Computed values

HSE06 on r²SCAN geometries run on amorphous In-Ga-Zn oxide (In:Ga:Zn = 2:1:1), O atom (bonded to 2 In and 1 Ga; 3.64 Å from the defect) at an O vacancy (charge +2; the missing O was bonded to 3 In and 1 Zn; nearest metals In at 2.2 Å, In at 2.4 Å, In at 2.4 Å, Zn at 2.9 Å and Ga at 3.5 Å) (remark: such values missed their lab check; a learned potential made the glass; includes a lasting rearrangement of the glass) finished: C_Q (e²qQ/h) of ¹⁷O = 3.87 MHz
LAK on r²SCAN geometries run on amorphous 3:2:1 indium-gallium-zinc oxide, O atom (bonded to 2 In and 1 Ga; to 3 In and 1 Ga without the defect; 3.43 Å from the defect) at an O vacancy holding two H (charge +2; as one H on metal and a hydroxyl; the missing O was bonded to 2 In, 1 Ga and 1 Zn; nearest metals Zn at 1.8 Å, Ga at 1.9 Å, In at 2.8 Å, In at 2.8 Å and In at 3.2 Å) (remark: such values missed their lab check; a learned potential made the glass) finished: C_Q (e²qQ/h) of ¹⁷O = 2.40 MHz
r²SCAN on r²SCAN+rVV10 geometries run on amorphous InGaZnO₄ with 6.9 OH groups/nm², adsorbed product of the step O-H* + O-ZrCl3* → (O)2ZrCl2* + HCl (earlier: ZrCl4 binds at O-H and loses Cl as HCl), coverage 0.86 per nm² (remark: one small patch, and a learned potential made the glass; the surface is metastable, as it has a lower form; the product may have lower forms) finished: adsorbate-induced vacuum level shift relative to the adsorbate-free surface = 1.43 eV
PBEsol + non-self-consistent spin-orbit coupling on rescaled r²SCAN geometries run on OsSi (Pm3̄m), isolated 1.03 nm thick (100) slab, 7 atomic layers, both faces Si-terminated, 300 K, current along [010] (remark: not checked against measurements; functionals differ widely on its moments) finished: width-normalized ballistic conductance = 11.3 G₀/nm, area-specific ballistic conductance G_bal/A = 0.855 ×10¹⁵ S/m², (G_bal/A)/(G_bal/A)_bulk = 2.41, conductivity normalised by its bulk value at the same constant τ = 1.06
harmonic transition-state theory on r²SCAN+rVV10//rev-vdW-DF2 run on reaction CH₃CH₂I* → CH₂CH₂I* + H* on Mo(110) with 1.1 toluene per nm² preadsorbed, 1.75 nm² cell (remark: the same calculation in rev-vdW-DF2 missed its lab check on clean surfaces' barriers; the path may rise further; any barrier to entering the layer is left out; only an estimate, as no saddle converged; further bonds break past the saddle) finished: log10(s_r) at 300 °C, with s_r the reactive sticking coefficient without blocking by the layer = 0.0
HSE06 run on A-La₂O₃, Cr_La, charge -1, spin 2, about C1 symmetry, nucleus: O with 1 Cr at 2.11 Å and 5 La at 2.67 to 2.97 Å, 2.11 Å from the atom with the most spin finished: oxygen-17 hyperfine interaction tensor eigenvalue closest to zero = 0.23 MHz, principal component of A(¹⁷O) with the second-largest magnitude = -1.02 MHz, principal component of A(¹⁷O) with the largest absolute value = 3.64 MHz, core contribution to the ¹⁷O Fermi contact term = -0.13 MHz
r²SCAN run on amorphous GaZnO_x (Ga/Zn = 1/2), Zn atom (bonded to 3 O; to 4 O without the defect; 2.84 Å from the defect) at interstitial H (charge -1; as a hydroxyl; nearest metals Zn at 2.5 Å, Zn at 2.6 Å, Ga at 2.7 Å, Zn at 2.7 Å and Ga at 2.7 Å) (remark: such values missed their lab check; a learned potential made the glass; metals trap two of the electrons, and in HSE06 such forms are almost never as stable as charge +1; includes a lasting rearrangement of the glass) finished: ⁶⁷Zn quadrupole coupling constant (C_Q) = 48.7 MHz, EFG tensor asymmetry = 0.05
r²SCAN run on amorphous 2:3:1 indium-gallium-zinc oxide, Ga atom (bonded to 4 O at 1.82 to 1.87 Å) (the lower in coupling of 2 such), defect-free, quenched sample 5 (remark: such values missed their lab check; a learned potential made the glass) finished: ⁷¹Ga quadrupole coupling constant (C_Q) = -11.0 MHz, EFG tensor asymmetry = 0.80
r²SCAN run on TiSi₂ (Cmcm), Co_Si, the lowest of the inequivalent sites finished: QTAIM atomic charge q(Co) = -0.52 e, magnetic moment on the Co atom = 0.6 μ_B, relaxation volume = -3.7 Å3, shortest cobalt-silicon distance = 2.39 Å, shortest cobalt-titanium distance = 2.56 Å
RPBE//rev-vdW-DF2 run on single O atom on the Ru(0001) surface bearing 3.1 MeC(NMe)2 per nm², 1.59 nm² cell, Me-amd: N,N'-dimethylacetamidinate (remark: the same calculation in rev-vdW-DF2 missed its lab check on clean surfaces) finished: E_f (vs. H₂O(g), H₂(g)) = -0.01 eV
PBEsol on HSE06 geometries run on zinc blende GaAs (F4̄3m), Cr_Ga, charge -1, spin 2, about Cs symmetry, nucleus: Ga with 4 As at 2.44 to 2.47 Å, 3.99 Å from the atom with the most spin, mean of 4 alike finished: ∫(ρ↑ − ρ↓) dV over the atom's Voronoi cell = 0.015 electrons
DD-r²SCAN run on MgO (Fm-3m), Rh on Mg's site, net spin 1 μB at charge +2 and 0 μB at charge +1 finished: mass-weighted lattice relaxation ΔQ between the +2 and +1 charge states = 1.02 amu^½ Å, ΔR_max between charge states +2 and +1 = 0.09 Å